{"compound": "Ga-Zn-O in the amorphous phase (Ga:Zn at. ratio 1:1)", "system": "O atom (bonded to 2 Ga and 1 Zn; 3.72 Å from the defect) at an O vacancy (charge +2; the missing O was bonded to 1 Ga and 2 Zn; nearest metals Zn at 2.5 Å, Zn at 2.5 Å, Ga at 2.8 Å, Ga at 3.1 Å and Ga at 3.4 Å)", "method": "HSE06 on r²SCAN geometries", "remark": "such values missed their lab check; a learned potential made the glass; includes a lasting rearrangement of the glass", "quadrupole coupling C_Q of ¹⁷O [MHz]": 5.71}
{"compound": "interstitial H in amorphous In-W oxide (In:W = 5:1)", "system": "165-atom sample no. 3, Fermi level at the conduction band minimum, against ½H2", "method": "DFT-HSE06", "remark": "a learned potential made the glass; not checked against measurements", "formation energy at the most stable site (charge +1) [eV]": -0.74, "formation energy at the most stable site (charge -1, counting only the hydride at -1) [eV]": 0.40, "formation energy at the most stable site (charge -1, as a hydroxyl beside two trapped electrons) [eV]": -0.61}